Computed values

[DFT (PBEsol)] α-cristobalite SiO2(101) with 4.9 single silanols per nm², band of the O-H stretch of weakly hydrogen-bonded OH bonded to Si (the higher in wavenumber of 2 such; 2 modes per cell) at the reacting site after the step O-MoOCl3* + H → O-MoOCl2* + HCl (earlier: MoOCl4 binds at O-H and loses Cl as HCl), 1.6 nm² cell (remark: such values missed their lab check in r2SCAN+rVV10; the product may have lower forms): intensity-weighted centroid of the harmonic frequencies = 3574 cm-1
[rev-vdW-DF2] β-Si₃N₄(0001) with surface densities of 6.0 nm⁻² for NH₂ and 6.0 nm⁻² for NH, band of the bend of NH bonded to two Si (mixed with the antisymmetric Si-N stretch of NH bonded to two Si; the higher in wavenumber of 2 such; one mode per cell) at the reacting site before the step N-HfCl(NH2)2* + NH3 → N-Hf(NH2)3* + HCl (earlier: HfCl4 binds at N-H and loses Cl as HCl, then NH3 replaces the grafted group's Cl with NH2, releasing HCl (twice)), 1.5 nm² surface cell (remark: such values missed their lab check in r2SCAN+rVV10): harm. freq. = 1132 cm-1